{"formula": "Mn2Pt6Ni(001)", "sg": "Fmmm, No. 69", "case": "5.8 Å film", "xc": "DFT-PBEsol", "remark": "not the ground state", "density of states N(E) averaged over approximately EF ± 0.2 eV [states/eV per atom]": 1.103, "degree of spin polarisation around EF [%]": 30.59, "largest atomic spin magnetic moment [μ_B]": 3.857}
{"formula": "Sc5Ga2Si", "sg": "Fmmm", "case": "neutral Ga interstitial, 32-atom cell, from the pure elements", "xc": "r2SCAN+SOC", "remark": "doubtful: it includes the strain energy of another functional's geometry", "formation enthalpy [eV]": 0.9}
{"formula": "MgNbZn2(110)", "sg": "P4/mmm, No. 123", "case": "8.3 Å film", "xc": "DFT-HSE06", "remark": "doubtful", "density of states N(E) averaged over approximately EF ± 0.2 eV [states/eV per atom]": 0.356}
{"formula": "Mg4CuGa", "sg": "C2/c, No. 15", "case": "neutral Ga_Mg (12-fold site), 24-atom cell, from the pure elements", "xc": "DFT-PBEsol", "formation enthalpy [eV]": -0.2}
{"formula": "hexagonal W2N3", "case": "F_N (6-fold site), 4.17% F", "xc": "rVV10", "density of states N(E) averaged over approximately EF ± 0.4 eV [states/eV per atom]": 0.391}
{"formula": "Ti3NbRu4", "sg": "P4/mmm", "case": "neutral Ti vacancy (site 1 of 2), 32-atom cell", "xc": "r2SCAN+SOC", "remark": "doubtful", "density of states N(E) averaged over approximately EF ± 0.4 eV [states/eV per atom]": 0.348}
{"formula": "Ti4Mo3(010)", "sg": "Cm, No. 8", "case": "4.7 Å film", "xc": "DFT-PBEsol", "workfunction [eV]": 3.6}
{"formula": "PtSnMoS6", "sg": "P312", "case": "sheet, 1 layer", "xc": "HLE17", "calculated band gap Eg [eV]": 0.5}
{"formula": "BaInO3", "sg": "Pm-3m", "case": "Al substituting for In, 1 in 7", "xc": "r2SCAN+SOC", "density of states N(E) averaged over approximately EF ± 0.4 eV [states/eV per atom]": 0.863}
{"formula": "Ba2HfO4", "sg": "I4/mmm", "xc": "MACE-MPA-0 (machine-learned potential)", "volume [Å3/atom]": 17}
{"formula": "Sr3Lu4O9", "sg": "R3", "case": "Er substituting for Lu (site 1 of 4), 1 in 8", "xc": "DFT-PBEsol", "net spin magnetisation per cell [μ_B]": 3, "largest atomic spin magnetic moment [μ_B]": 2.858}
{"formula": "Pd2InGa2", "sg": "Cm", "xc": "optPBE-vdW", "density of states N(E) averaged over approximately EF ± 0.4 eV [states/eV per atom]": 0.280}
{"formula": "Cd5HgSSe5", "sg": "R3, No. 146", "xc": "SCAN+rVV10", "calculated largest eigenvalue gap in the neighborhood of the Fermi level [eV]": 0.663, "calculated E_LUMO − E_HOMO [eV]": 0.663}
{"formula": "HfAgCuIn(110)", "sg": "F-43m, No. 216", "case": "9.2 Å film", "xc": "r2SCAN+SOC", "calculated band gap Eg [eV]": 0.0}
{"formula": "1T-TiS2", "case": "Ce_Ti, 1 in 9", "xc": "rVV10", "substitution energy [eV]": -0.4}
{"formula": "La6YSe8", "sg": "I4/mmm, No. 139", "xc": "DFT-PBEsol", "density of states N(E) averaged over approximately EF ± 0.4 eV [states/eV per atom]": 0.492}
{"formula": "HfTiNi2Si2", "sg": "Amm2, No. 38", "xc": "optPBE-vdW", "density of states N(E) averaged over approximately EF ± 0.4 eV [states/eV per atom]": 0.732}
{"formula": "Nb4Co2Ag", "sg": "Cmmm", "xc": "PET-OMat-S (machine-learned potential)", "enthalpy of formation [eV/atom]": 0.1}
{"formula": "CaLa3Te4", "sg": "Cmmm, No. 65", "case": "neutral V_Ca, 32-atom cell, from the pure elements", "xc": "DFT-PBEsol", "formation enthalpy [eV]": 1.8}
{"formula": "ScZr5Zn4(110)", "sg": "P4/mmm, No. 123", "case": "6.9 Å film", "xc": "DFT-r2SCAN", "density of states N(E) averaged over approximately EF ± 0.2 eV [states/eV per atom]": 1.047}
{"formula": "ZrPtIn", "sg": "F-43m", "xc": "DFT-r2SCAN", "volume [Å3/atom]": 22}
{"formula": "Fe2Zr3Si4(010)", "sg": "C2/m, No. 12", "case": "3.9 Å film", "xc": "DFT (LDA)", "remark": "doubtful: it includes the strain energy of another functional's geometry", "surface energy per unit area [J m⁻²]": 2.5}
{"formula": "CoPd2(001)", "sg": "Immm, No. 71", "case": "12.1 Å film", "xc": "BLYP", "remark": "doubtful: it includes the strain energy of another functional's geometry", "surface energy per unit area [J m⁻²]": 1.1}
{"formula": "PbSnS2(010)", "sg": "C2/m, No. 12", "case": "8.2 Å film", "xc": "HISS", "E_vac − E_CBM [eV]": 3.2}